HSE06-D3(BJ)//r²SCAN+rVV10 run on OH-terminated amorphous HfO₂ (6.7 OH nm⁻²), reaction O-H* + Hf(NO3)4 → O-Hf(NO3)3* + HNO3 at a full inhibitor layer of bis(dimethylamino)dimethylsilane (bound by SiMe2(NMe2)2 + H* → SiC4H12N* + C2H7N; 1.7 per nm²), in-plane cell area 1.19 nm² (remark: not checked against measurements; one patch of a glass that a learned potential made) finished: ΔE_rxn (separated reactants → adsorbed products) = -1.00 eV, ΔE_r for non-interacting reactants going to non-interacting products = -1.43 eV
r²SCAN+rVV10 run on bare Ru(0001), reaction Hf(MeCp)2Me2 → C14H19Hf* + H* (by C-H scission; Hf(MeCp)2Me2 = dimethylbis(methylcyclopentadienyl)hafnium) at a full inhibitor layer of aniline (bound by aniline → C6H6N* + ½ H2; 1.9 per nm²), less one molecule per cell,, 1.57 nm² cell finished: Bader charge of the reacting Ru atom at the transition state = 0.07 e, Bader charge of the reacting C atom at the transition state = -0.34 e, Bader charge of the reacting H atom at the transition state = -0.04 e
transition-state theory on r²SCAN+rVV10 run on α-cristobalite SiO2(101) with 4.9 single silanols per nm², reaction O-[C3H9Si]* + HfCl4 → O-HfCl3* + [C3H9Si]Cl at a full inhibitor layer of (dimethylamino)trimethylsilane (bound by SiMe3(NMe2) + H* → SiC3H9* + C2H7N; 2.5 per nm²), less one molecule per cell,, 1.63 nm² cell, gas at 10 Pa (remark: not checked against measurements; with estimated vibrations) finished: log10 of the frequency factor for reaction of the adsorbed molecule in s⁻¹ at 250 °C = 13.1, log10 of the rate constant from the adsorbed state in s⁻¹ at 250 °C = -7.6
transition-state theory on rev-vdW-DF2//r²SCAN+rVV10 run on pristine TiN(100), reaction [C6H6N]* + ZnEt2 → Et* + [C6H6N]ZnEt (ZnEt2 = diethylzinc) at a full inhibitor layer of aniline (bound by aniline → C6H6N* + ½ H2; 4.5 per nm²), 1.78 nm² surface unit cell, gas-phase pressure of 10 Pa (remark: not checked against measurements; from a constrained structure, not a true saddle; with estimated vibrations) finished: log10 of the net rate per site in s⁻¹ at 150 °C, for this reaction in the absence of competing ones = -22.2, log10 of the net rate per site in s⁻¹ at 250 °C, for this reaction in the absence of competing ones = -17.9, log10 of the net rate per site in s⁻¹ at 350 °C, for this reaction in the absence of competing ones = -14.9